Simulation summary

* rutile SnO2 [P42/mnm], +3% biaxial strain in the (001) plane: PBE+D3 computed band gap 0.2 eV [experimental value: unstrained SnO2 (P42/mnm): band gap 3.5 eV (approximate)]
* HfTiNbN3 [I4mm], -0.5% uniaxial strain along [110]: GGA-PBE computed band gap 0.0 eV